Calculated properties

Mn7BiO12(1 1 0) slab [Cm], terminated by 2 O over Mn4O / r2SCAN meta-GGA / work function 5.27 eV
Cr5Ba5O14(0001) slab [P-3m1], terminated by O (out of BaO2) over Cr / r2SCAN meta-GGA / work function 5.69 eV